Calculated properties

With r2SCAN, we obtain for an H on metal at an O vacancy holding one H (charge +1) in amorphous In-Ga oxide (In:Ga = 2:1) (remark: such values missed their lab check, which had only other elements; a learned potential made the glass; some sites aren't minima in HSE06; some sites include a lasting rearrangement of the glass) a ²H C_Q magnitude (mean of 24 sites) of 0.052 MHz, a minimum magnitude of the ²H quadrupolar coupling constant C_Q over 24 sites of 0.028 MHz, a largest absolute ²H quadrupole coupling constant C_Q among 24 sites of 0.079 MHz, a 1σ variation over 24 sites in the unsigned ²H NMR quadrupolar coupling C_Q of 0.016 MHz, a mean magnitude of the nuclear quadrupole coupling constant C_Q of ²H over the 5 sites bonded to 2 In of 0.050 MHz and an average absolute quadrupolar coupling constant C_Q of H-2, 4 sites bonded to 2 In and 1 Ga of 0.047 MHz.

Calculations on a hydroxyl's H at interstitial H (charge +1) in non-crystalline In–Ga–Zn oxide with [In]:[Ga]:[Zn] = 5:1:6 with r2SCAN (remark: such values missed their lab check, which had only other elements; a learned potential made the glass; some sites aren't minima in HSE06; some sites include a lasting rearrangement of the glass) yield a mean magnitude of the ²H quadrupolar coupling constant C_Q over the 8 sites whose O is bonded to 1 In and 2 Zn of 0.230 MHz.

With r2SCAN, we obtain for an H on metal at an O vacancy holding one H (charge +1) in a-InGaZnO₄ cooled at a rate of 3 × 10¹² K/s (remark: such values missed their lab check, which had only other elements; a learned potential made the glass; some sites include a lasting rearrangement of the glass) an average absolute quadrupolar coupling constant C_Q of H-2, 7 sites bonded to 1 In and 1 Zn of 0.051 MHz.

With r2SCAN, we obtain for a hydroxyl's H at interstitial H (charge +1) in amorphous In-Ga-Zn oxide (In:Ga:Zn = 5:1:3) (remark: such values missed their lab check, which had only other elements; a learned potential made the glass; some sites aren't minima in HSE06; some sites include a lasting rearrangement of the glass) a ²H C_Q magnitude (mean of 25 sites) of 0.220 MHz, a minimum magnitude of the ²H quadrupolar coupling constant C_Q over 25 sites of 0.112 MHz, a largest absolute ²H quadrupole coupling constant C_Q among 25 sites of 0.301 MHz, a 1σ variation over 25 sites in the unsigned ²H NMR quadrupolar coupling C_Q of 0.047 MHz, a mean magnitude of the ²H quadrupolar coupling constant C_Q over the 8 sites whose O is bonded to 2 In and 1 Zn of 0.241 MHz and a ²H NQCC magnitude abs(C_Q), averaged over the 7 sites where its O is bonded to 3 In of 0.204 MHz.